Simulation summary

1. cubic tungsten (#229), 1/2⟨111⟩ edge dislocation with an C interstitial, Burgers vector b = 1/2⟨111⟩, ξ = ⟨112⟩, glide on (110), linear defect density of 1 per 7.7 Å: PBEsol distance between C and its closest neighboring atom in the bulk 1.94 Å, q_Löwdin(C), bulk -0.69 e
2. cubic iron (#229), 1/2⟨111⟩ edge dislocation with an C interstitial, Burgers vector b = 1/2⟨111⟩, ξ = ⟨112⟩, glide on (110), linear defect density of 1 per 7.0 Å: RPBE C nearest-neighbour distance at the dislocation core 1.9 Å, net charge of C at the dislocation core from Löwdin population analysis -1.00 e, distance of the lowest-energy site from the dislocation core centre 1.8 Å, excess Voronoi volume of its most stable site in the clean dislocation core 5.7 %
3. cubic silicon (#227), C interstitial at the 90° Shockley partial dislocation, Burgers vector 1/6⟨112⟩, line along ⟨110⟩, glide plane (111), core structure: glide set, with the double-period reconstruction, one defect per 15.4 Å of line: r2SCAN shortest interatomic distance to C at the core in charge state 0 1.77 Å, Löwdin charge on C at the dislocation core in charge state 0 -0.99 e, distance of the lowest-energy site from the dislocation core centre, charge state 0 1.0 Å, Voronoi excess volume, before segregation, of its most favourable core site at charge 0 2.0 %
4. cubic gallium arsenide (#216), C dopant on the As sublattice at the Ga-core Lomer dislocation (pure edge), Burgers vector 1/2⟨110⟩, line along ⟨110⟩, glide plane (001), core structure: 5/7 ring, one defect per 16.0 Å of line: r2SCAN (remark: the crystal between the cell's cores is strongly sheared) shortest interatomic distance to C at the core in charge state -1 1.98 Å, Löwdin charge on C at the dislocation core in charge state -1 -0.78 e, distance of the lowest-energy site from the dislocation core centre, charge state -1 5.8 Å, Voronoi excess volume, before segregation, of its most favourable core site at charge -1 -7.2 %
5. cubic nickel (#225), 1/2⟨110⟩ edge dislocation with an C interstitial, Burgers vector b = 1/2⟨110⟩, ξ = ⟨112⟩, glide on (111), linear defect density of 1 per 8.7 Å: RPBE C nearest-neighbour distance at the dislocation core 1.85 Å, net charge of C at the dislocation core from Löwdin population analysis -0.98 e, Hirshfeld magnetic moment of C at the dislocation core 0.02 Bohr magnetons, distance of the lowest-energy site from the dislocation core centre 4.6 Å, excess Voronoi volume of its most stable site in the clean dislocation core 5.3 %
6. cubic copper (#225), 1/2⟨110⟩ edge dislocation with an C interstitial, Burgers vector b = 1/2⟨110⟩, ξ = ⟨112⟩, glide on (111), linear defect density of 1 per 8.7 Å: PBEsol distance between C and its closest neighboring atom in the bulk 1.9 Å, q_Löwdin(C), bulk -1.38 e